Simulation summary

Crystal & Space group & Case & Method & Volume per atom [Å³/atom] \\
\hline
Nb3WO8 & Immm & -1.5% uniaxial strain along [010] & SCAN & 11.7 \\